Simulation summary

Task: estimate the GGA-PBEsol result for Vac(Co)⁰ (4-fold site) in PtCoGe in P3m1 (36-atom cell).
Answer: mean density of states in a window of roughly ±0.4 eV centred on E_F 0.722 states/eV per atom, spin polarization around the Fermi energy -1.65 % and max. atomic spin moment m_s 0.082 Bohr magnetons

Task: estimate the r²SCAN result for Vac(Cu)⁰ in copper disulfide in R-3m (24-atom cell).
Answer: avg. 1NN radial relaxation around the defect (+ outward, − inward) 0.005 Å and largest displacement of a host atom 0.059 Å

Task: estimate the r²SCAN result for Ti substituting for Sc in Na3ScF6 in P21/c (1 in 4).
Answer: a-axis length 5.532 Å, unit-cell parameter b 5.772 Å, c 9.659 Å, average nearest-neighbor distance at the 6-coordinate dopant site 1.978 Å and volumetric strain based on volume per atom -0.578 %

Task: estimate the GGA-PBEsol result for Y2FeGa6 in Fm-3m.
Answer: lowest zone-center optical phonon frequency (negative if imaginary) 95.36 cm^-1

Q: What does HSE06 give for Ca(In)⁰ in Ca5InGa2 in Fmmm (32-atom cell, from the pure elements) (remark: doubtful: it includes the strain energy of another functional's geometry)?
A: The E_form is 2.38 eV.

Q: What does HSE06 give for Pd substituting for Hf in rock-salt HfC in Fm-3m (6.25% Pd)?
A: The mean density of states in a window of roughly ±0.4 eV centred on E_F is 0.091 states/eV per atom.

Task: estimate the MACE-MPA-0 (machine-learned potential) result for a (10-10)-oriented surface of Zr6RuIn in R-3 (9.3 Å film).
Answer: specific surface energy 1.57 J/m2

Task: estimate the r²SCAN result for Vac(Rb)⁰ (next to 8 Rb and 6 Sb) in Rb5AgSb2 in R-3m (32-atom cell).
Answer: M_tot per cell 0.998 Bohr magnetons and max. atomic spin moment m_s 0.051 Bohr magnetons

Q: What does LDA give for RuCoGaGe in F-43m?
A: The mean density of states in a window of roughly ±0.2 eV centred on E_F is 0.468 states/eV per atom and the average Fermi velocity is 2.703 10⁵ m/s.

Task: estimate the r²SCAN result for B substituting for Si (site 3 of 7) in GeSi5 in Pmm2 (10% B).
Answer: a-axis length 3.778 Å, unit-cell parameter b 11.31 Å, c 5.383 Å, average nearest-neighbor distance at the 4-coordinate dopant site 2.110 Å and volumetric strain based on volume per atom -6.705 %

Task: estimate the r²SCAN result for scandium tantalate in Pnc2.
Answer: a-axis length 5.158 Å, unit-cell parameter b 4.789 Å, c 5.698 Å, crystal density 6.841 g/cc, mean nearest-neighbour (NN) spacing 1.954 Å and average distance between Ta and its 6 nearest neighbours 2.010 Å

Q: What does GGA-PBEsol give for Li4SrBi2 in R-3m?
A: The Debye temperature (elastic) is 240.4 K.

Task: estimate the SOGGA result for CaHgO2 in P63/mmc.
Answer: orientationally averaged effective hole mass (harmonic average) 1.179 m0

Task: estimate the HSE12s result for a (10-10)-oriented surface of Hf3Co2Au3 in P-62m (12.0 Å film).
Answer: mean density of states in a window of roughly ±0.2 eV centred on E_F 0.374 states/eV per atom

Q: What does GGA-PBEsol give for a (11-20)-oriented surface of AgCu3Ni2Sn2 in R-3m (10.7 Å film)?
A: The mean density of states in a window of roughly ±0.2 eV centred on E_F is 0.428 states/eV per atom.

Task: estimate the r²SCAN result for Co(Cl)⁰ (site 1 of 2) in Sc7CoCl12 in R-3 (40-atom cell, from the pure elements).
Answer: E_form 6.26 eV

Task: estimate the PBEsol+D3(BJ) result for Sb(S) (site 1 of 3) in Zn8S3Se4Te in Pm (1 in 6) (remark: doubtful).
Answer: M_tot per cell 0.448 Bohr magnetons and max. atomic spin moment m_s 0.172 Bohr magnetons

Task: estimate the r²SCAN result for the (100) surface of CaGeO3 perovskite in Pnma (8.0 Å film).
Answer: specific surface energy 1.32 J/m2

Task: estimate the r²SCAN result for Cu(i)⁰ in Fr2AgF6 in Fm-3m (36-atom cell).
Answer: largest displacement of a host atom 0.714 Å

Q: What does MACE-MPA-0 (machine-learned potential) give for Ir(Ti) in hexagonal titanium diboride (1 in 8)?
A: The substitution energy E_sub is 4.19 eV.

Task: estimate the r2SCAN+D3(BJ) result for an isolated sheet of W3Mo2S7Se3 in Cm (1 layer).
Answer: computed smallest direct gap 1.791 eV

Q: What does MS1 give for TiMoN in P4/nmm?
A: The mean density of states in a window of roughly ±0.2 eV centred on E_F is 0.560 states/eV per atom.

Q: What does HSE06 give for the (010) surface of SrAgBiSe3 in P21/m (10.4 Å film)?
A: The IP is 5.87 eV.

Task: estimate the GGA-PBEsol result for Ge substituting for Al in PtZn2Al in P63/mmc (1 in 8).
Answer: mean density of states in a window of roughly ±0.4 eV centred on E_F 0.207 states/eV per atom